r²SCAN gives Mn impurity at the hcp Ru (11-24)[1-100] symmetric tilt GB (substituting for Ru, 3.1 solute atoms per nm²) a d_min(Mn-Ru) of 2.74 Å, a Bader charge of the Mn solute of 0.75 e, a GB expansion along the plane normal, referenced to the clean GB of 0.03 Å and a magnetic moment of the Mn impurity of 3.71 Bohr magnetons.